At the DFT (LDA) level, the Pb_In defect in La3InO6 (#36) (1 in 4) shows a total magnetic moment per cell of 1 μ_B and a largest atomic spin magnetic moment of 0.222 μ_B. According to DFT (r2SCAN), the V_Ti^{0} defect (site 1 of 3) in Ti5Co6Cu (#12) (24-atom cell) has an average outward movement of the atoms coordinating the defect site of 0.021 Å and a maximum host-atom displacement of 0.174 Å. At the DFT-PBEsol level, the (110) surface of Sr2AuSb (Fm-3m) (8.2 Å film) shows an electron affinity (EA) of 3.06 eV. At the DFT-PBEsol level, IrRh2Co4 (#12) shows a bulk elastic modulus of 243 GPa.